Computed values

When trigonal InCuPd2 (space group P3m1) is calculated with DFT-PBEsol (remark: without LO-TO splitting), the ω_max(Γ) is 235 cm⁻¹.